{"formula": "rhombohedral ordered LiTa0.5Nb0.5O3", "sg": "R3", "xc": "PBE", "remark": "doubtful: it includes the strain energy of another functional's geometry", "energy of mixing ΔE_mix (reference states: LiNbO3 and LiTaO3, both in space group R3c) [meV atom⁻¹]": 2.384}